First-principles data

We ran r2SCAN+rVV10 on perovskite BaZrO3 with 1 La for Ba and 1 K for Ba in 8 formula units (lowest arrangement found, stress-free, space group P-4m2) (remark: not checked against measurements) and found that its CN_eff(K) is 10.7, its maximum displacement of potassium atoms from their ideal sites is 0.00 angstrom, its mean distance between lanthanum and its coordinating neighbours is 2.740 angstrom, its minimum La bond distance d_min is 2.664 angstrom, its CN_eff(La) is 10.1 and its maximum displacement of lanthanum atoms from their ideal sites is 0.00 angstrom.